At the HSE06-D3(BJ)//r²SCAN+rVV10 level, a neutral Be atom on Ga's site in clean GaAs (111)A substrate with the (2×2) surface structure (surface cell area 1.66 nm²) (remark: r2SCAN+rVV10 missed its lab check; a carrier lies partly on the slab's underside; its electronic state is in doubt) shows a segregation energy to the first atomic layer from the fifth (negative values favor segregation) of 0.10 eV and a segregation energy E_seg in the third atomic layer relative to the fifth (negative if favourable) of -0.04 eV.